Computed values

We ran PBEsol ΔSCF on r²SCAN+rVV10 geometries on a P atom (bonded to 3 Cl, and to Cu of the surface) of intact adsorbed PCl3 on clean Cu(111) (adsorbed at an areal density of 1.14/nm²) (remark: not checked against measurements; at best metastable, as a reacted form is lower) and found that its core-level P 2p3/2 binding-energy shift (relative to P bonded to 3 Cl in gaseous PCl3, after adding the adsorbate-free surface's work function) is -2.57 eV.
When a P atom (in HP; bonded to H, and to 2 Ru of the surface) of reacted PH3 (split into HP (on Ru) and 2 × H (on Ru)) on clean RuAl(110) (adsorbed at an areal density of 1.00/nm²) is calculated with r²SCAN ΔSCF on r²SCAN+rVV10 geometries (remark: not checked against measurements; other products may be lower), the core-level P 2p3/2 binding-energy shift (relative to P bonded to 3 H in gaseous PH3, after adding the adsorbate-free surface's work function) is -3.24 eV, the initial-state part of the P 2p3/2 shift (relative to P bonded to 3 H in gaseous PH3, after adding the adsorbate-free surface's work function) is 1.30 eV and the final-state (screening) part of the P 2p3/2 shift (relative to P bonded to 3 H in gaseous PH3, after adding the adsorbate-free surface's work function) is -4.54 eV.
We ran PBEsol ΔSCF on r²SCAN+rVV10 geometries on a P atom (bonded to 3 H, and to Zn of the surface) of intact adsorbed PH3 on clean amorphous InGaZnO₄ (adsorbed at an areal density of 0.86/nm²) (remark: not checked against measurements; one small patch, and a learned potential made the glass) and found that its core-level P 2p3/2 binding-energy shift (relative to P bonded to 3 H in gaseous PH3) is 0.74 eV.
We ran RPBE ΔSCF on r²SCAN+rVV10 geometries on a P atom (in PH2; bonded to 2 H, and to Si and Ti of the surface) of reacted PH3 (split into PH2 (on Si and Ti) and H (on Si and Ti)) on bare C54-phase TiSi₂(001) (adsorbed at an areal density of 0.64/nm²) (remark: not checked against measurements; the thin slab distorts; the surface is metastable, as it has a lower form; other products may be lower) and found that its core-level P 2p3/2 binding-energy shift (relative to P bonded to 3 H in gaseous PH3, after adding the adsorbate-free surface's work function) is -3.57 eV.
When a P atom (in a molecule with no bond to the surface; bonded to 3 O and C) of intact adsorbed BuPO3H2 on amorphous SiO₂ with 4.1 OH groups/nm² (adsorbed at an areal density of 0.69/nm²) is calculated with PBEsol ΔSCF on r²SCAN+rVV10 geometries (remark: not checked against measurements; one small patch, and a learned potential made the glass; the surface is metastable, as it has a lower form), the core-level P 2p3/2 binding-energy shift (relative to P bonded to 3 O and C in gaseous BuPO3H2) is 0.11 eV.
We ran r²SCAN ΔSCF on r²SCAN+rVV10 geometries on a P atom (bonded to 3 H, and to Hf of the surface) of intact adsorbed PH3 on bare monoclinic HfO2(-111) (coverage 0.76 per nm²) (remark: not checked against measurements) and found that its core-level P 2p3/2 binding-energy shift (relative to P bonded to 3 H in gaseous PH3) is -0.38 eV, its initial-state part of the P 2p3/2 shift (relative to P bonded to 3 H in gaseous PH3) is 1.17 eV and its final-state (screening) part of the P 2p3/2 shift (relative to P bonded to 3 H in gaseous PH3) is -1.55 eV.
We ran PBEsol ΔSCF on r²SCAN+rVV10 geometries on a P atom (in HP; bonded to H, and to 3 Rh of the surface) of reacted PH3 (split into HP (on Rh) and 2 × H (on Rh)) on clean Rh(111) (adsorbed at an areal density of 1.01/nm²) (remark: not checked against measurements; other products may be lower) and found that its core-level P 2p3/2 binding-energy shift (relative to P bonded to 3 H in gaseous PH3, after adding the adsorbate-free surface's work function) is -2.34 eV.